DFT results

[r2SCAN meta-GGA] fergusonite GdNbO4, +2% uniaxial strain along [010] (remark: doubtful): average electron effective mass = 1.25 m0
[DFT-LDA] monoclinic C5H8N4O4 (Cc): average electron effective mass = 4.17 m0
[GLLB-SC] orthorhombic Ta2Se5 (Pmmn), -3% biaxial strain in the (001) plane, other dimensions held: average electron effective mass = 0.35 m0
[TASK] PbTiAs2O8 (P-3) (remark: doubtful): average electron effective mass = 2.51 m0